Simulation summary

| Crystal | Space group | Theory | Electron affinity of the monolayer [eV] | Layer thickness d (between outermost atomic centres) [Å] | Bulk interlayer spacing [Å] | Shortest distance between atoms in adjacent layers [Å] |
|---|---|---|---|---|---|---|
| monoclinic UAs2O6 | C2/m, #12 | r2SCAN+rVV10 | 4.75 | 3.31 | 4.77 | 2.82 |